Simulation summary

| compound | system | theory | remark | result |
|---|---|---|---|---|
| amorphous In-Ga-Zn oxide (In:Ga:Zn = 4:1:1) | O atom (bonded to 4 In; 3.79 Å from the defect) at interstitial H (charge -1; as a hydroxyl; nearest metals In at 2.6 Å, In at 2.6 Å, In at 2.7 Å, Ga at 3.1 Å and In at 3.1 Å) | LAK on r2SCAN geometries | such values missed their lab check; a learned potential made the glass; metals trap two of the electrons, and in HSE06 such forms are almost never as stable as charge +1; includes a lasting rearrangement of the glass | electric quadrupole coupling constant C_Q of the O-17 nucleus 1.12 MHz |
| amorphous InGaZnO4 (cooled at 3 K/ps) | O atom (bonded to 1 In, 2 Ga and 1 Zn at 1.89 to 2.17 Å), defect-free, quenched sample 6 | r2SCAN with semicore states | such values missed their lab check; a learned potential made the glass | electric quadrupole coupling constant C_Q of the O-17 nucleus 2.99 MHz |
| a-In–Ga–Zn–O with cation ratio In:Ga:Zn = 1:2:1 | O atom (bonded to 1 In, 1 Ga and 1 Zn; 3.40 Å from the defect) at interstitial H (charge +1; as a hydroxyl; nearest metals Zn at 2.4 Å, Ga at 2.4 Å, In at 2.6 Å, In at 2.6 Å and In at 2.7 Å) | HSE06 on r2SCAN geometries | such values missed their lab check; a learned potential made the glass | electric quadrupole coupling constant C_Q of the O-17 nucleus 3.01 MHz |
| a-In–Ga–Zn–O with cation ratio In:Ga:Zn = 2:3:1 | O atom (bonded to 2 In, 1 Ga and 1 Zn at 1.88 to 2.51 Å), pristine, quenched model 4 | r2SCAN with semicore states | such values missed their lab check; a learned potential made the glass | electric quadrupole coupling constant C_Q of the O-17 nucleus -4.67 MHz |
| amorphous In-Zn mixed oxide with a molar In-to-Zn ratio of 1:2 | O atom (bonded to 1 In and 2 Zn; 3.99 Å from the defect) at an O vacancy holding one H (charge +1; as H on metal; the missing O was bonded to 1 In and 3 Zn; nearest metals Zn at 1.7 Å, Zn at 2.0 Å, Zn at 2.3 Å, In at 2.8 Å and In at 3.1 Å) | r2SCAN meta-GGA | such values missed their lab check; a learned potential made the glass; includes a lasting rearrangement of the glass | electric quadrupole coupling constant C_Q of the O-17 nucleus 4.32 MHz; electric-field-gradient (EFG) asymmetry η 0.34 |
| amorphous In-Ga-Zn oxide (In:Ga:Zn = 1:4:1) | O atom (bonded to 3 Ga; 3.06 Å from the defect) at an O vacancy (charge 0; the missing O was bonded to 3 In and 1 Ga; nearest metals Ga at 1.6 Å, In at 1.8 Å, In at 2.6 Å, In at 2.7 Å and Ga at 3.2 Å) | HSE06 on r2SCAN geometries | such values missed their lab check; a learned potential made the glass | electric quadrupole coupling constant C_Q of the O-17 nucleus 5.08 MHz |
| amorphous In-Zn oxide (In:Zn = 1:3) | O atom (bonded to 1 In and 3 Zn; 3.31 Å from the defect) at an O vacancy holding one H (charge +1; as H on metal; the missing O was bonded to 1 In and 3 Zn; nearest metals Zn at 1.8 Å, In at 2.1 Å, Zn at 2.5 Å, Zn at 2.6 Å and Zn at 2.9 Å) | HSE06 on r2SCAN geometries | such values missed their lab check; a learned potential made the glass | electric quadrupole coupling constant C_Q of the O-17 nucleus -0.98 MHz |
| amorphous In-Zn mixed oxide with a molar In-to-Zn ratio of 1:5 | O atom (bonded to 2 In and 2 Zn; 3.89 Å from the defect) at interstitial H (charge +1; as a hydroxyl; nearest metals Zn at 2.3 Å, Zn at 2.4 Å, Zn at 2.5 Å, Zn at 2.6 Å and Zn at 3.1 Å) | r2SCAN meta-GGA | such values missed their lab check; a learned potential made the glass | electric quadrupole coupling constant C_Q of the O-17 nucleus 2.31 MHz; electric-field-gradient (EFG) asymmetry η 0.05 |